Compound, Space group, System, Theory, Ta Bader charge [e], μ(Ta) [μB], Defect relaxation volume [Å³], d_min(Ta-Pt) [Å], d_min(Ta-Al) [Å]
PtAl2, "Fm-3m, cubic", Ta_Al center, r2SCAN, 1.49, 0, 5.3, 2.57, 3.00